First-principles data

aluminium nitride (space group P63mc, hexagonal), Ti_Al at the perfect basal screw dislocation, Burgers vector 1/3⟨11-20⟩, line along ⟨11-20⟩, core structure: shuffle set, in the middle of a six-membered ring, one defect per 12.4 Å of line by r2SCAN meta-GGA → distance from Ti to its nearest atom (at the core, charge +1) 1.85 Å, Löwdin charge of Ti (at the core, charge +1) 1.31 e, distance of its best site from the core's centre (charge +1) 1.8 Å, excess Voronoi volume of its best site in the clean core (charge +1) 2.7 %
Ti interstitial in a-HfSiO4, charge state q = 0, lowest-energy site per supercell, averaged over supercells by r2SCAN meta-GGA (remark: this method missed its lab check; a learned potential made the glass) → distance from Ti to its nearest atom 2.16 Å